DFT results

PdRbCsF6 (space group P3m1) / DFT-r2SCAN / formation energy per atom: -2.34 eV atom⁻¹